DFT results

[rev-vdW-DF2] FO3STl (P-1, triclinic): volume = 16.4 Å³ per atom
[PBE] Na2NiO2 (Immm, orthorhombic): density = 3.59 g/cm³, cohesive energy = 3.82 eV/atom